crystal, space group, case, functional, remark, result
Pt₁₂FeNi₂, "I4/m, tetragonal", -, SevenNet-0 (machine-learned potential), -, lowest zone-centre optic mode frequency (negative when imaginary) 58.98 1/cm
NbMo, "Imm2, orthorhombic", -, r2SCAN meta-GGA, -, electronic density of states near the Fermi level (within about 0.2 eV) 0.608 states/eV per atom
CdAl₂Te₄, "P4̄2m, tetragonal", -, DFT-LDA, -, bulk modulus 37 GPa
Ti2V2C3, C2/m, -1.5% biaxial strain in the (001) plane, r2SCAN meta-GGA, -, unit-cell parameter a 9.922 Å; cell parameter along the b axis 2.979 Å; length of lattice vector c 5.157 Å; mass per unit volume 5.241 g/cm³; average nearest-neighbor distance 2.030 Å; shortest C nearest-neighbour distance 1.990 Å
Ag₂CdCl₄, "C2/m, monoclinic", cell parameters taken from K₂CdCl₄, r2SCAN meta-GGA, doubtful, hole effective mass (harmonic mean over directions) 1.095 m0
Pb3STeSe, C2/m, -, HSE06 hybrid DFT, -, calculated band-gap energy 0.88 eV
Cd6S2SeTe3, P3m1, -0.8% biaxial strain in the (10-10) plane, HSE06 hybrid DFT, -, calculated band-gap energy 0.88 eV
C₆H₆N₂O₂Se, "P1̄, triclinic", -, HSE06+D3(BJ), -, calculated lowest direct bandgap 3.478 eV; hole effective mass (harmonic mean over directions) 2.484 m0
U₂NiZnSn₂, "P6̄m2, hexagonal", "(0001) in-plane biaxial strain of +3%, no out-of-plane cell relaxation", vdW-DF-cx, -, electronic density of states near the Fermi level (within about 0.2 eV) 1.457 states/eV per atom; spin polarisation of the electronic states near the Fermi level 35.81 %; largest on-site spin moment 2.417 Bohr magnetons
ordered Cd₀.₅Zn₀.₅GeO₂, "Cmmm, orthorhombic", -, DFT-LDA, -, formation energy per atom -1.32 eV per atom
NbV₄Rh, "F4̄3m, cubic", -, PET-OMat-S (machine-learned potential), -, cell volume per atom 14.4 Å³/atom
CsTaCl6, F-43m, -, HSE06 hybrid DFT, -, average electron effective mass 2.21 m0
W₂TiMoSe₈, "Pmm2, orthorhombic", -, r2SCAN+rVV10, doubtful: two programs disagree under rev-vdW-DF2, mass per unit volume 7.530 g/cm³
CrNi3, Pmmm, -, DFT (PBEsol), -, Poisson's ratio νH in the Hill approximation 0.295; polycrystalline P-wave velocity 6.651 km s⁻¹; isotropic aggregate VS 3.586 km s⁻¹; θD from the mean sound velocity 544.8 K
Ni₂Cu₃, "Immm, orthorhombic", -1% (100) biaxial strain, HISS, "doubtful: the cells may be in different spin or electronic states, so their differences needn't come from the stated change", net magnetization 0.37 μB/atom
BaSrMnZn₂As₂O₂, "I4mm, tetragonal", "(001) in-plane biaxial strain of +1%, no out-of-plane cell relaxation", DFT (PBEsol), -, net magnetization 0.51 μB/atom